When an O atom (bonded to 1 In and 3 Zn; 2.88 Å from the defect) at an O vacancy (charge +2; the missing O was bonded to 1 In, 1 Ga and 1 Zn; nearest metals Zn at 2.2 Å, Ga at 2.5 Å, In at 2.7 Å, Ga at 3.2 Å and In at 3.4 Å) in amorphous InGaZnO4 (cooled at 3 K/ps) is calculated with DFT-r2SCAN (remark: such values missed their lab check; a learned potential made the glass), the quadrupole coupling C_Q of ¹⁷O is -2.57 MHz and the field-gradient asymmetry η is 0.56.